ordered ZnSn0.5Si0.5O3 (R3, #146) was studied in DFT-LDA, where its ⟨ε_∞⟩ equals 4.332, its isotropically averaged refractive index n(λ → ∞) equals 2.081 and its birefringence n_∥ − n_⊥ relative to the optic axis equals -0.029. Ca2F6Hg (Immm, #71) was studied in GGA-PBEsol, where its ⟨ε_∞⟩ equals 2.728 and its isotropically averaged refractive index n(λ → ∞) equals 1.652.